Calculated properties

formula & symmetry & case & method & remark & result \\
\hline
F12 Mn1 Ta2 & P$\bar{1}$ & atomically thin sheet, 2 layers & SOGGA & - & E$_{vac}$ − E$_{CBM}$ 4.19 eV \\
CsFeF3 & Pm-3m & neutral Cs vacancy, 35-atom cell & r²SCAN+rVV10 & - & spin polarization near the Fermi level -100 %; total spin magnetic moment of the cell 29 μB; maximum atom-resolved spin moment 3.925 μB \\
Be1 Cs1 F3 & P2$_{1}$2$_{1}$2$_{1}$ & (001) facet, 12.9 Å film & PBEsol & - & E$_{vac}$ − E$_{CBM}$ 0.69 eV \\
Cr2Hf2C3 & C2/m & - & PET-OMat-S (machine-learned potential) & - & average volume per atom 11.6 A^3/atom \\
Mo1 Se4 Sn1 & - & selenium-site tellurium (next to 2 Mo and 1 Sn) in a sheet, 1 in 24 & HSE06 & - & calculated energy gap between occupied and unoccupied states 0.000 eV \\
Ag1 Bi1 Zn1 & C2/m & zinc-site antimony, 1 in 8 & PBEsol & - & substitution energy E$_{sub}$ 0.64 eV \\
RbH2OF & Pnma & Br substituting for F, 1 in 8 & AM05 & - & calculated maximum bandgap in the neighbourhood of the Fermi energy 5.067 eV; calculated energy gap between occupied and unoccupied states 5.067 eV \\
Ba7 Bi2 La1 Se4 & P1 & far pair & MS-PBEl & - & average DOS within approximately ±0.4 eV of the Fermi level 0.695 states/eV per atom \\
Cr1 Nb1 & Pm$\bar{3}$m & (110) facet, 6.5 Å film & LDA & doubtful: it includes the strain energy of another functional's geometry & surface energy 3.20 J/m2 \\
Cs2AgVS4 & Fddd & - & DSH & - & calculated maximum bandgap in the neighbourhood of the Fermi energy 3.466 eV; calculated energy gap between occupied and unoccupied states 3.466 eV \\
Ga2 Pt1 Zr2 & P4/mbm & (100) facet, 16.2 Å film & HISS & - & calculated E$_{g}$ 0.00 eV \\
litharge (lead(II) oxide) & - & lead-site titanium, 1 in 16 & PET-OMat-S (machine-learned potential) & doubtful: it includes the strain energy of another functional's geometry & substitution energy E$_{sub}$ -2.33 eV \\
Al3 Hf3 Ni2 Pd1 & P$\bar{6}$2m & - & PET-OMat-S (machine-learned potential) & - & Hill shear modulus 51.53 GPa; E$_{VRH}$ 137.4 GPa; elastic modulus C$_{11}$ 209.2 GPa; elastic modulus C$_{12}$ 81.97 GPa; elastic modulus C$_{13}$ 127.7 GPa; elastic modulus C$_{33}$ 148.1 GPa \\
Cu2RhSe4 & P2/m & - & PBEsol & - & Debye temperature from elastic constants 258.4 K \\
In3 Te4 & R$\bar{3}$m & tellurium-site chlorine (3-fold site), 1 in 16 & r²SCAN+D3(BJ) & doubtful & substitution energy E$_{sub}$ -1.14 eV \\
Hf3S2SeTe3 & P31m & neutral Se-on-Te antisite, 27-atom cell, from the pure elements & rev-vdW-DF2 & doubtful: it includes the strain energy of another functional's geometry & formation energy E$_{f}$ -0.80 eV \\